Computed values

When MgPtIn₄ (space group I4/mcm) is calculated with DFT-PBEsol, the bulk modulus B_0 is 72 GPa.
We ran SevenNet-l3i5 (machine-learned potential) on Mn5Ga6 (space group Immm) and found that its bulk modulus B_0 is 91 GPa.